Within rev-vdW-DF2//r²SCAN+rVV10, the reaction O-H* + Mo(cht)(CO)3 → O-Mo(CO)3(cht·H)* (Mo(cht)(CO)3 = tricarbonyl(cycloheptatriene)molybdenum) at a full inhibitor layer of trimethoxy(propyl)silane (bound by Si(nPr)(OMe)3 + H* → SiC5H13O2* + CH4O; 2.8 per nm²), less one molecule per cell, on amorphous SiO2 with 4.1 OH per nm² (1.45 nm² cell) (remark: not checked against measurements; an unconfirmed saddle; one patch of a glass that a learned potential made; the slab has a lower form) is found to have a transition-state energy relative to the separated reactants of 0.65 eV, a barrier height measured from the adsorbed state of 1.53 eV and an inhibitor-induced shift in transition-state energy (inhibited minus uninhibited surface, each at its best site) of 0.61 eV.